compound; case; functional; remark; min. E_seg, E(most stable segregation site) − E(most stable site in bulk Rh) [eV]
Ta-decorated Σ3(112)/[1-10] STGB in fcc-Rh; 1.41 solutes per nm² of boundary; GGA-PBEsol; "the same calculation in r2SCAN missed its lab check; the solute's site lies off the boundary plane"; 0.08